Ti3InAl2 (P4/mmm), Mo substituting for Ti (next to 8 Al and 4 Ti), 1 in 12; TM; density of states within about 0.4 eV of the Fermi energy 0.789 states/eV per atom